Simulation summary

- TiCoNiSi in F-43m: r2SCAN meta-GGA mean Bader effective charge Q_B of Ti 1.39 e, mean Bader effective charge Q_B of Co -0.55 e, mean Bader effective charge Q_B of Ni -0.60 e, mean Bader effective charge Q_B of Si -0.24 e
- Ni₆Sc₂Si in P-3m1, trigonal: r2SCAN meta-GGA mean Bader effective charge Q_B of Sc 1.61 e, mean Bader effective charge Q_B of Ni -0.57 e, mean Bader effective charge Q_B of Si 0.23 e
- cesium antimony bromide in P-3m1, trigonal: r2SCAN+rVV10 mean Bader effective charge Q_B of Cs 0.87 e, mean Bader effective charge Q_B of Sb 1.40 e, mean Bader effective charge Q_B of Br -0.60 e
- Rb2SrP4O12 in I-4: r2SCAN meta-GGA mean Bader effective charge Q_B of Rb 0.90 e, mean Bader effective charge Q_B of Sr 1.73 e, mean Bader effective charge Q_B of P 3.85 e, mean Bader effective charge Q_B of O -1.58 e